Computed values

| crystal | symmetry | system | functional | remark | result |
|---|---|---|---|---|---|
| kieserite-type CoSO<sub>4</sub>·H<sub>2</sub>O | - | T = 300 K | r²SCAN+U | - | lattice heat conductivity 4.1 W m⁻¹ K⁻¹; phonon thermal conductivity of the isotopically pure crystal 4.1 W m⁻¹ K⁻¹; polycrystalline lattice thermal conductivity (100 nm grain size) 3.3 W m⁻¹ K⁻¹; phononic thermal diffusivity 1.7 mm²/s; heat-capacity-weighted mean anharmonic linewidth relative to frequency (%) 2.4 |
| AcPdTeO6 | P-31c | - | r²SCAN shifted to the HSE06 gap | - | direct absorption edge (α = 10 μm⁻¹) 2.71 eV |
| BaSi<sub>7</sub>N<sub>10</sub> | Pc, No. 7 | Pr-for-Ba substitution, defect formation energy minimized over growth conditions | r²SCAN with HSE06 band edges | - | ΔH<sub>f</sub> (E<sub>F</sub> = E<sub>VBM</sub> + E<sub>g</sub>/2) 1.05 eV |
| Ir<sub>2</sub>RuMn | I4/mmm, No. 139 | - | r²SCAN | - | ruthenium electric field gradient (V<sub>zz</sub>) -0.01 ×10²¹ V/m²; iridium electric field gradient (V<sub>zz</sub>) 5.40 ×10²¹ V/m² |
| Mn2Ga2Ge | C2/m | - | r²SCAN+SOC | - | anisotropy constant K 0.35 MJ/m³; magnetic anisotropy energy (MAE) 0.086 meV per magnetic atom |
| CuNi<sub>9</sub>Cr<sub>2</sub> | P4/mmm, No. 123 | - | r²SCAN+SOC | - | anisotropy constant K 0.25 MJ/m³; magnetic anisotropy energy (MAE) 0.068 meV per magnetic atom; magnetocrystalline anisotropy field μ₀H_A 2.1 T; κ (magnetic hardness) 1.85; upper bound on (BH)_max 18 kJ/m³ |
| Sr5LaN4 | C2/m | - | r²SCAN | - | magnetic moment 0.00 Bohr magnetons per atom |
| NbInSr<sub>2</sub>O<sub>6</sub> | P2<sub>1</sub>/c, No. 14 | vacant Sr site | r²SCAN with HSE06 band edges | - | (+2/+1) double donor level above the valence band 0.77 eV |
| Ru(0001) on Sr-ended SrMoO3(001) (cubic perovskite structure) | - | - | r²SCAN+rVV10 | - | interfacial separation 3.06 angstrom |
| Sr<sub>5</sub>Si<sub>2</sub>Sb | I4/mcm, No. 140 | - | r²SCAN | - | magnetic moment 0.00 Bohr magnetons per atom |
| film of tetragonal zirconia(001) on strontium bismuth tantalate (100) | - | - | r²SCAN+rVV10 with HSE06 band edges | - | valence band offset E<sub>v</sub>(ZrO<sub>2</sub>) − E<sub>v</sub>(SrBi<sub>2</sub>Ta<sub>2</sub>O<sub>9</sub>) -0.22 eV; conduction band offset E<sub>c</sub>(ZrO<sub>2</sub>) − E<sub>c</sub>(SrBi<sub>2</sub>Ta<sub>2</sub>O<sub>9</sub>) 1.73 eV |
| Fe<sub>8</sub>Mo<sub>3</sub>Ti | P3m1, No. 156 | - | r²SCAN+SOC | - | orbital moment per Ti atom (M ∥ a) -0.013 μB |
| Nb<sub>3</sub>CuO<sub>8</sub> | P2<sub>1</sub>/c, No. 14 | W-for-Nb substitution, 4e (0.25, 0.75, 0.42) | r²SCAN with HSE06 band edges | further charges may be stable | E<sub>ZPL</sub> (hole capture, initial charge 0) 1.43 eV; reorganization energy for hole capture by the q = 0 defect 0.22 eV; mean phonon energy E<sub>ph</sub> for capture of a hole by the 0 charge state 72 meV; PL band maximum ħω_max for radiative capture of a VBM hole in charge state 0 1.21 eV; full width at half maximum of the emission band at room temperature for hole capture at charge 0 0.31 eV |
| copper tantalum selenide (110) on top of cadmium telluride (110) | - | - | r²SCAN+rVV10 | - | work of separation W<sub>sep</sub> 0.40 J/m2 |
| lead iodide/bismuth oxyiodide van der Waals heterostructure | - | - | r²SCAN+rVV10 | - | potential step due to the interface dipole -0.006 eV |
| Au<sub>3</sub>Zr<sub>5</sub>B | P6<sub>3</sub>/mcm, No. 193 | - | r²SCAN | - | gold electric field gradient (V<sub>zz</sub>) 17.3 ×10²¹ V/m²; (V<sub>xx</sub> − V<sub>yy</sub>)/V<sub>zz</sub> at the Au site 0.53; modulus of the gold nuclear quadrupole coupling e²Qq/h 228 MHz; highest Au NQR frequency 119 MHz |